DFT results

Compound, Symmetry, Functional, Directionally averaged electron mobility at 300 K [cm2/V·s], Average electron mobility in the strained plane at 300 K [cm2/V·s], "Electron mobility μ⊥ (perpendicular to the strained plane, T = 300 K) [cm2/V·s]", Direction-averaged hole drift mobility at 300 K [cm2/V·s], Mean in-plane hole mobility at 300 K (plane of strain) [cm2/V·s], Hole mobility perpendicular to the strained plane at 300 K [cm2/V·s]
InGaAl2P4, "Amm2, orthorhombic", PBEsol on HSE06 bands+SOC, 245.0, 216.5, 301.9, 223.7, 248.9, 173.1